DFT results

According to EAM (force field), ordered W₀.₂₅Mo₀.₇₅ [No. 123] (biaxially strained by -0.75% in the (001) plane) has an energy relative to the unstrained structure of 2.926 meV/atom and an average of the two in-plane principal stresses (tension taken as positive) of -3.978 GPa.

At the EDIP (force field) level, lonsdaleite Si (+4.5% (0001) biaxial strain, out-of-plane dimension fixed) shows an energy relative to the unstrained structure of 62.85 meV/atom and an average of the two in-plane principal stresses (tension taken as positive) of 10.70 GPa.

According to PET-OMAD-S (machine-learned potential), AlB2 [P6/mmm] (+0.75% biaxial strain in the (10-10) plane) has an energy relative to the unstrained structure of 1.444 meV/atom and an average of the two in-plane principal stresses (tension taken as positive) of 3.478 GPa.

At the LDA level, chalcopyrite AlCuS₂ [No. 122] (-2% uniaxial deformation along [001]) shows an energy relative to the unstrained structure of 1.344 meV/atom and a uniaxial tensile stress (negative in compression) of -1.194 GPa.